Simulation summary

When Hg4Si3GeS4 (Cm) is calculated with DFT-r2SCAN, the excess enthalpy over a mechanical mixture of Pmn21 HgGeS and Pmn21 HgSiS is -1.710 meV/atom.